We ran RPBE//rev-vdW-DF2 on the reaction Ir(acac)3* → Ir(CH3C(O)CC(CH3)O)(acac)2* + H* on Ir(111) precovered with 5.0 O per nm² (1.61 nm² cell, acac: acetylacetonate) and found that its difference in gas-referenced transition-state energy between the covered and clean surfaces (covered − clean) is 1.06 eV.
When the reaction MoF6* + H* → MoF5* + HF* on Mo(321) precovered with 10.8 H per nm² (lateral cell area: 1.11 nm²) is calculated with r2SCAN+rVV10//rev-vdW-DF2 (remark: the same calculation in rev-vdW-DF2 missed its lab check on clean surfaces' barriers; the barrier may be too low, as DFT didn't follow the whole path; only an estimate, as no saddle converged; the clean surface's value is doubtful), the difference in gas-referenced transition-state energy between the covered and clean surfaces (covered − clean) is 2.18 eV.
When the surface reaction HCOOH(ads) → HCO(ads) + OH(ads) on CO-covered Rh(111) (9.9 CO per nm²) (lateral cell area: 1.01 nm²) is calculated with RPBE//rev-vdW-DF2 (remark: the barrier may be too high, as the path starts above the reactants' lowest state; the clean surface's value is doubtful), the difference in gas-referenced transition-state energy between the covered and clean surfaces (covered − clean) is 1.49 eV.
When the reaction Ru(PhEt)(chd)* + O* → Ru(cyclo[C(CHCH3)CHCHCHCHCH])(chd)* + OH* on Ru(0001) precovered with 7.5 O per nm² (1.59 nm² cell, PhEt: ethylbenzene, chd: 1,3-cyclohexadiene) is calculated with r2SCAN+rVV10//rev-vdW-DF2 (remark: the same calculation in rev-vdW-DF2 missed its lab check on clean surfaces' barriers; the clean surface's cell may differ in width), the difference in gas-referenced transition-state energy between the covered and clean surfaces (covered − clean) is 1.62 eV.
When the reaction Cu(hfac)2* → Cu(CF3C(O)CC(CF3)O)(hfac)* + H* on Al-terminated θ-CuAl2(001) precovered with 15.9 Al per nm² (1.83 nm² cell, hfac: hexafluoroacetylacetonate) is calculated with optB88-vdW//rev-vdW-DF2 (remark: the same calculation in rev-vdW-DF2 missed its lab check on clean surfaces' barriers; only an estimate, as no saddle converged; it binds differently on the clean surface), the difference in gas-referenced transition-state energy between the covered and clean surfaces (covered − clean) is 1.91 eV.